According to PBEsol, Ba2TeSe (space group P4/mmm) has an excess enthalpy over a mechanical mixture of Pm-3m BaTe and Pm-3m BaSe of 32.92 meV per atom.

At the MS-PBEl level, Ba4TeSe3 (space group Im-3m) (remark: doubtful: the cell and its end members may not have kept one structure) shows an excess enthalpy over a mechanical mixture of Pm-3m BaTe and Pm-3m BaSe of 25.80 meV per atom.